Calculated properties

Q: What does r2SCAN+rVV10 give for the reaction C5H14NSi* → CH2* + C4H12NSi* at a full inhibitor layer of (dimethylamino)trimethylsilane (bound by SiMe3(NMe2) → SiC5H14N* + ½ H2; 2.0 per nm²) on clean (100) surface of copper (1.01 nm² supercell) (remark: this method missed its lab check on layers' densities and losses; the products may lie far above their lowest places)?
A: The energy of reaction to the adsorbed products is 0.93 eV.

Q: What does optB88-vdW//r2SCAN+rVV10 give for the reaction C4H12NSi* + H2O → C4H13NOSi + H* at a full inhibitor layer of bis(dimethylamino)dimethylsilane (bound by SiMe2(NMe2)2 + H* → SiC4H12N* + C2H7N; 2.0 per nm²) on amorphous MoO$_{3}$ with 4.1 × 10¹⁴ OH/cm² (model of Mo native oxide) (1.46 nm² supercell) (remark: r2SCAN+rVV10 missed its lab check on layers' densities and losses; one patch of a glass that a learned potential made)?
A: The reaction energy from the separated reactants to the separated products is 1.09 eV.

Q: What does rev-vdW-DF2//r2SCAN+rVV10 give for the reaction [C6H5N]H* + InCp → [C6H5N]In* + CpH (InCp = (cyclopentadienyl)indium) at a full inhibitor layer of aniline (bound by aniline → C6H6N* + ½ H2; 2.6 per nm²) on clean (110) surface of molybdenum (1.54 nm² supercell) (remark: not checked against measurements)?
A: The ΔE, separated reactants → adsorbed products is 0.43 eV and the reaction energy from the separated reactants to the separated products is 0.87 eV.

Task: estimate the r2SCAN+rVV10 result for the reaction MoO2Br2 → MoO2Br* + Br* on bare cubic TaN(100), distorted (1.54 nm² supercell) (remark: not checked against measurements; a structure isn't fully relaxed; other bonds change too; the ideal slab's distortion is peculiar to this cell).
Answer: reaction energy with the products still adsorbed and the surface annealed, referenced to the separated reactants -6.36 eV